First-principles data

| Formula | Space group | System | Functional | Result |
|---|---|---|---|---|
| calcium hexafluorosilicate | R$\bar{3}$, no. 148 | - | DFT-r2SCAN | bulk modulus 12 GPa |
| La2CuScS5 | Cmc21 | no spin | r²SCAN+rVV10 | density 4.82 g/cm³; cohesive energy 5.68 eV/atom |
| LaCu$_{3}$O$_{5}$C | C2/m, no. 12 | - | r²SCAN+rVV10 | density 5.25 g/cm³; energy above competing phases 95 meV/atom; cohesive energy 5.49 eV/atom |
| Cr$_{7}$Lu$_{2}$N$_{9}$ | R$\bar{3}$, no. 148 | - | DFT-r2SCAN | mean linear thermal expansion at 300 K in the full quasi-harmonic approximation by r2SCAN 6.3 10⁻⁶/K; share of the positive part of the expansion at 300 K that modes with a negative Grüneisen parameter cancel, by r2SCAN 0.00 % |